## magnesite (magnesium carbonate) (R3̄c)
RPBE results
remark: of the electrons alone, at long wavelengths
refractive index: 1.65
birefringence: 0.194
experiment: refractive index 1.634 (calcite type, geometric mean of ordinary (twice) and extraordinary indices), size of the birefringence 0.191 (magnesite, at 589 nm)